* Ge(110):F (1 F per top Ge), etch step (*Ge)GeF3 + HF(g) → *GeH + GeF4(g) (HF breaking the last Ge-Ge back bond; once the site has reacted with 2 F2), in-plane cell area of 1.36 nm²: rev-vdW-DF2//r²SCAN+rVV10 (remark: not checked against measurements; may include the relief of strain in an etched pit; other bonds change too) energy of the separated products relative to the separated reactants -0.27 eV, energy change on forming the adsorbed products from the separated reactants -0.57 eV, E_des of the gaseous product 0.31 eV
* bare TiN(100), reaction CoCp(CO)2 → Co(C5H5)(CO)* + CO* (dissociative adsorption), 1.16 nm² cell: rev-vdW-DF2//r²SCAN+rVV10 (remark: not checked against measurements) ΔE_rxn from the separated reactants to the product -0.69 eV
* SiH2F* → SiH2* + F* on Pt(111): RPBE//rev-vdW-DF2 (remark: not checked against measurements) reaction energy for separately adsorbed reactants and products 1.47 eV
* conversion of adsorbed Al(CH3)3 and adsorbed RuCl2(CO)3 into adsorbed Al(CH3)3Cl and adsorbed RuCl(CO)3 on Al/Ru-terminated RuAl(110): r²SCAN+rVV10//rev-vdW-DF2 (remark: this method puts whole depositions too far uphill; the slab's lower magnetic state isn't used) reaction energy for separately adsorbed reactants and products 0.19 eV
* the reaction Cu(C2H5)* → Cu* + C2H5* on Al/Cu-terminated η2-CuAl(001) (axes b < c < a): RPBE//rev-vdW-DF2 (remark: this method puts whole depositions too far uphill) reaction energy for separately adsorbed reactants and products 0.00 eV
* clean (1-102) face of α-phase Al2O3, etch step *OH + *OH → *O + H2O(g) (H2O forming from OH and a neighbouring OH; once the site has reacted with 2 HCl), in-plane cell area of 1.22 nm²: HSE06-D3(BJ)//r²SCAN+rVV10 (remark: not checked against measurements; other bonds change too; the initial surface may have a lower form) reaction energy (to the separated products, at the best site found) 2.73 eV
* reaction Mo(CH2CHCH2)Cp(CO)2* → Mo(CH2CHCH2)(CO)2* + (Cp)* on Mo(111): r²SCAN+rVV10//rev-vdW-DF2 (remark: this method puts whole depositions too far uphill) reaction energy for separately adsorbed reactants and products -1.05 eV
* the reaction Ir(C2H4)(acac)* → Ir(acac)* + C2H4* on Ir(100), acac: acetylacetonate: r²SCAN+rVV10//rev-vdW-DF2 (remark: this method puts whole depositions too far uphill) reaction energy for separately adsorbed reactants and products 0.01 eV